First-principles data

We ran r2SCAN meta-GGA on Y3MgCu8 (R3m) and found that its ρλ along the worst axis is 18.0 ×10⁻¹⁶ Ω m².